First-principles data

CoSi2(111) on AlN(0001)A, lattice match 3 | r²SCAN+rVV10 (remark: this method failed a lab check: work of separation) | interfacial work of separation 3.28 J/m^2